Simulation summary

crystal  symmetry  system  method  average nearest-neighbor distance [angstrom]  z_max − z_min of the slab's atomic positions [angstrom]  min. internuclear distance [angstrom]
CsTlI2  P-3m1  (10-10) surface, 18.0 Å film  DFT (PBE)  3.577  15.74  3.375